Calculated properties

formula	space group	functional	result
Ba2SrPt4Sn3	P-4m2	r2SCAN	electrons per atom (filled shells, Ba 5p) 6.0; band centre from the Fermi level (filled shells, Ba 5p) -13.70 eV; electrons per atom (filled shells, Pt 5d) 9.3; band centre from the Fermi level (filled shells, Pt 5d) -3.03 eV; electrons per atom (filled shells, Sn 5s) 1.6; band centre from the Fermi level (filled shells, Sn 5s) -7.55 eV
Rb2TeI4	I4/mmm	r2SCAN+rVV10	electrons per atom (filled shells, I 5p) 5.4; band centre from the valence band top (filled shells, I 5p) -1.85 eV
CHKN2	P212121, orthorhombic	r2SCAN+rVV10	electrons per atom (filled shells, H 1s) 0.5; band centre from the valence band top (filled shells, H 1s) -8.07 eV
Fe3Ge2O8	P21/c, monoclinic	r2SCAN+U	electrons per atom (filled shells, O 2p) 5.1; band centre from the valence band top (filled shells, O 2p) -4.30 eV
Sc2Y5La5	C2/m, monoclinic	r2SCAN	electrons per atom (filled shells, Sc 3d) 1.6; band centre from the Fermi level (filled shells, Sc 3d) -0.72 eV
Zn2Ba2Sb2O	P63/mmc, hexagonal	r2SCAN+rVV10	electrons per atom (filled shells, Ba 5p) 5.9; band centre from the valence band top (filled shells, Ba 5p) -13.16 eV; electrons per atom (filled shells, Zn 3d) 10; band centre from the valence band top (filled shells, Zn 3d) -7.16 eV; electrons per atom (filled shells, Sb 5s) 1.8; band centre from the valence band top (filled shells, Sb 5s) -9.02 eV
DyPd2Ge2	I4/mmm	r2SCAN	electrons per atom (filled shells, Dy 5d) 2.0; band centre from the Fermi level (filled shells, Dy 5d) -2.54 eV; electrons per atom (filled shells, Pd 4d) 9.3; band centre from the Fermi level (filled shells, Pd 4d) -3.60 eV; electrons per atom (filled shells, Ge 4s) 1.3; band centre from the Fermi level (filled shells, Ge 4s) -9.38 eV
K6PtF12	R-3	r2SCAN	electrons per atom (filled shells, K 3p) 6.0; band centre from the Fermi level (filled shells, K 3p) -10.50 eV; electrons per atom (filled shells, Pt 5d) 7.4; band centre from the Fermi level (filled shells, Pt 5d) -3.23 eV; electrons per atom (filled shells, F 2p) 5.6; band centre from the Fermi level (filled shells, F 2p) -2.47 eV
BaLa3Ru	Amm2	r2SCAN	electrons per atom (filled shells, Ru 4d) 7.4; band centre from the Fermi level (filled shells, Ru 4d) -2.38 eV
antiperovskite Fe3SnN	Pm-3m	r2SCAN	electrons per atom (filled shells, N 2p) 4.3; band centre from the Fermi level (filled shells, N 2p) -6.43 eV
Al3RhY2LaSi2	Amm2, orthorhombic	r2SCAN	electrons per atom (filled shells, Rh 4d) 8.4; band centre from the Fermi level (filled shells, Rh 4d) -2.84 eV; electrons per atom (filled shells, Al 3p) 2.1; band centre from the Fermi level (filled shells, Al 3p) -3.32 eV; electrons per atom (filled shells, Si 3p) 3.0; band centre from the Fermi level (filled shells, Si 3p) -2.75 eV
Ru2ReN10H30Cl10	C2/m, monoclinic	r2SCAN+rVV10	electrons per atom (filled shells, H 1s) 0.5; band centre from the valence band top (filled shells, H 1s) -7.88 eV; electrons per atom (filled shells, Cl 3p) 5.5; band centre from the valence band top (filled shells, Cl 3p) -3.05 eV
LiEu2CN2Br3	Fd-3m, cubic	r2SCAN	electrons per atom (filled shells, N 2p) 3.8; band centre from the valence band top (filled shells, N 2p) -5.84 eV; electrons per atom (filled shells, Br 4p) 5.5; band centre from the valence band top (filled shells, Br 4p) -5.10 eV
Fe2ThGe2	I4/mmm, tetragonal	r2SCAN	electrons per atom (filled shells, Th 6d) 2.9; band centre from the Fermi level (filled shells, Th 6d) -2.92 eV; electrons per atom (filled shells, Th 5f) 0.5; band centre from the Fermi level (filled shells, Th 5f) -1.97 eV; electrons per atom (filled shells, Fe 3d) 6.7; band centre from the Fermi level (filled shells, Fe 3d) -2.73 eV
MnLa3Se6	Cmc21, orthorhombic	r2SCAN+rVV10	electrons per atom (filled shells, La 5d) 1.8; electrons per atom (filled shells, La 4f) 0.2; band centre from the Fermi level (filled shells, La 4f) -1.27 eV; electrons per atom (filled shells, Mn 3d) 5.3; band centre from the Fermi level (filled shells, Mn 3d) -2.81 eV; electrons per atom (filled shells, Se 4p) 4.7
Ga3Pd4NiSr2	P-4m2, tetragonal	r2SCAN	electrons per atom (filled shells, Ga 4p) 2.3; band centre from the Fermi level (filled shells, Ga 4p) -2.80 eV
NiB4	Cm	r2SCAN	electrons per atom (filled shells, Ni 3d) 8.7; band centre from the Fermi level (filled shells, Ni 3d) -2.37 eV; electrons per atom (filled shells, B 2p) 2.5; band centre from the Fermi level (filled shells, B 2p) -6.31 eV
In2Pt4Pd3	C2/m, monoclinic	r2SCAN	electrons per atom (filled shells, Pd 4d) 9.3; band centre from the Fermi level (filled shells, Pd 4d) -2.69 eV; electrons per atom (filled shells, Pt 5d) 9.0; band centre from the Fermi level (filled shells, Pt 5d) -2.99 eV; electrons per atom (filled shells, In 5s) 1.1; band centre from the Fermi level (filled shells, In 5s) -6.77 eV
SnIn7Ba2	P-4m2, tetragonal	r2SCAN	electrons per atom (filled shells, Sn 5s) 1.5; band centre from the Fermi level (filled shells, Sn 5s) -7.20 eV; electrons per atom (filled shells, Sn 5p) 2.7; band centre from the Fermi level (filled shells, Sn 5p) -2.98 eV
CoCaAs2O7	P21/c, monoclinic	r2SCAN+U	electrons per atom (filled shells, O 2p) 5.1; band centre from the valence band top (filled shells, O 2p) -3.18 eV
Sc5As4S	Immm, orthorhombic	r2SCAN	electrons per atom (filled shells, Sc 3d) 1.8; band centre from the Fermi level (filled shells, Sc 3d) -3.14 eV; electrons per atom (filled shells, As 4s) 1.6; band centre from the Fermi level (filled shells, As 4s) -11.26 eV; electrons per atom (filled shells, As 4p) 4.1; band centre from the Fermi level (filled shells, As 4p) -3.14 eV
MoCrO4	I41md, tetragonal	r2SCAN+U	electrons per atom (filled shells, Cr 3d) 4.0; band centre from the valence band top (filled shells, Cr 3d) -2.66 eV; electrons per atom (filled shells, Mo 4d) 3.5; band centre from the valence band top (filled shells, Mo 4d) -4.57 eV; electrons per atom (filled shells, O 2p) 4.9; band centre from the valence band top (filled shells, O 2p) -4.02 eV
C12H17PS3	P21	r2SCAN+rVV10	electrons per atom (filled shells, C 2p) 3.2; electrons per atom (filled shells, H 1s) 0.7; band centre from the valence band top (filled shells, H 1s) -5.71 eV; electrons per atom (filled shells, P 3p) 2.7; electrons per atom (filled shells, S 3p) 4.4; band centre from the valence band top (filled shells, S 3p) -1.93 eV
HgCdPBr	Pmma	r2SCAN+rVV10	electrons per atom (filled shells, Br 4p) 5.7; band centre from the valence band top (filled shells, Br 4p) -2.31 eV